| crystal | symmetry | theory | result |
|---|---|---|---|
| Zr$_5$MnRh$_4$ | P4/mmm | PET-OMat-S (machine-learned potential) | elastic constant C44 39.23 GPa; Poisson's ratio (Hill average) 0.398; longitudinal speed of sound in a polycrystal 4.860 km/s; transverse speed of sound in a polycrystal 2.002 km/s; elastic Debye temperature 260.0 K |
| Ca$_2$ZnWO$_6$ | I4/m | DFT-HSE06 | onset of strong absorption (10 per μm) 4.754 eV; reflectance at 589 nm 13.24 %; refractive index at 589 nm 2.144; extinction coefficient at 589 nm 0.000; refractive index at 193 nm 2.255; extinction coefficient at 193 nm 1.438 |